DFT results

compound & symmetry & system & method & remark & separation of the molybdenum–silicon neighbours most extended by the load when sheared to 0% strain [Å] & separation of the molybdenum–silicon neighbours most extended by the load when sheared to 1.4% strain [Å] & separation of the molybdenum–silicon neighbours most extended by the load when sheared to 3.5% strain [Å] & separation of the molybdenum–silicon neighbours most extended by the load when sheared to 7% strain [Å] & separation of the molybdenum–silicon neighbours most extended by the load when sheared to 10.5% strain [Å] & separation of the molybdenum–silicon neighbours most extended by the load when sheared to 14% strain [Å] \\
\hline
MoSi2 & P6222 & C40 structure, in shear on (11-21) along [1-100], other stresses relaxed & DFT-r2SCAN & treated as a metal, though r2SCAN gives it a small gap & 2.635 & 2.653 & 2.681 & 2.736 & 2.800 & 2.879 \\